Simulation summary

1. TaNBr [#156], pressure: 3 GPa: PBE+D3(BJ) relative change in volume ΔV/V_0 -4.571 %
2. TiMoAlC [#164], pressure: 2 GPa: PBEsol relative change in volume ΔV/V_0 -1.149 %
3. As3Se2S [P-3m1], at 20 GPa: PBEsol relative change in volume ΔV/V_0 -18.44 %
4. PbGeP2 [#160], pressure: 1.5 GPa: rev-vdW-DF2 relative change in volume ΔV/V_0 -5.553 %
5. AlB3N4 [#187], pressure: 2 GPa: PBE+D3(BJ) relative change in volume ΔV/V_0 -5.803 %
6. Cu2PBr [#187], pressure: 6 GPa: PBE+D3(BJ) relative change in volume ΔV/V_0 -9.898 %
7. layered perovskite Sr2MoO4 [I4/mmm], at 4 GPa: PBEsol relative change in volume ΔV/V_0 -2.502 %
8. NaLiClBr [#160], pressure: 1 GPa: PBE relative change in volume ΔV/V_0 -3.661 %
9. CsYTi2O6 [#123], pressure: 2.5 GPa: PBE relative change in volume ΔV/V_0 -1.446 %
10. CaCo2SnO6 [#155], pressure: 3 GPa: PBEsol relative change in volume ΔV/V_0 -1.477 %
11. CeRuPO [#129], pressure: 15 GPa: PBEsol relative change in volume ΔV/V_0 -8.990 %
12. ZrTiO4 [P-4m2], at 4 GPa: PBEsol relative change in volume ΔV/V_0 -2.118 %
13. PtCu6 [#166], pressure: 10 GPa: r2SCAN relative change in volume ΔV/V_0 -4.902 %
14. PbZnTe2 [#166], pressure: 2 GPa: r2SCAN relative change in volume ΔV/V_0 -3.606 %
15. AgPbAs [#131], pressure: 1.5 GPa: PBEsol relative change in volume ΔV/V_0 -3.173 %
16. MgZnSnGeO6 [#146], pressure: 2 GPa: PBEsol relative change in volume ΔV/V_0 -1.231 %
17. ScCu2 [I4/mmm], at 5 GPa: PBEsol relative change in volume ΔV/V_0 -3.939 %
18. PbSnSbBi [#160], pressure: 1 GPa: PBE relative change in volume ΔV/V_0 -2.773 %
19. MnTe [#194], pressure: 16 GPa: LDA (remark: doubtful) relative change in volume ΔV/V_0 -12.20 %
20. SrAl2Si2 [P-3m1], at 1 GPa: r2SCAN relative change in volume ΔV/V_0 -1.507 %
21. SrIBr [#129], pressure: 0.5 GPa: PBE relative change in volume ΔV/V_0 -1.937 %
22. Al2NP [P3m1], at 3 GPa: LDA relative change in volume ΔV/V_0 -2.345 %
23. NaInO2 [#166], pressure: 5 GPa: PBE relative change in volume ΔV/V_0 -4.927 %
24. ScInGa2O6 [#146], pressure: 6 GPa: PBEsol relative change in volume ΔV/V_0 -3.115 %
25. TiSn2SiO8 [P3m1], at 3 GPa: PBEsol relative change in volume ΔV/V_0 -2.869 %
26. Ga3AlAs4 [#156], pressure: 4 GPa: PBE relative change in volume ΔV/V_0 -5.364 %
27. SnReS4 [P3m1], at 1 GPa: rev-vdW-DF2 relative change in volume ΔV/V_0 -2.595 %
28. BeLa2Sb2Te [#187], pressure: 1.5 GPa: r2SCAN relative change in volume ΔV/V_0 -3.831 %
29. HfSnS2Se2 [P3m1], at 2 GPa: PBE+D3(BJ) relative change in volume ΔV/V_0 -5.096 %
30. Cd5S4Se [R3m], at 2 GPa: PBE relative change in volume ΔV/V_0 -3.498 %
31. B11 TiCu, pressure: 6 GPa: PBE relative change in volume ΔV/V_0 -4.110 %
32. TaSiC2 [#156], pressure: 1.5 GPa: PBEsol relative change in volume ΔV/V_0 -0.700 %